crystal  symmetry  functional  remark  result
rhombohedral NH₄Lu₂Be₂F₁₁  R3  r2SCAN  -  average volume per atom 10.9 Å³ per atom
TaSi3 on amorphous HfO2  -  r2SCAN with HSE06 band edges  a learned potential made the glass; doubtful  barrier height Φ_Bp 3.88 eV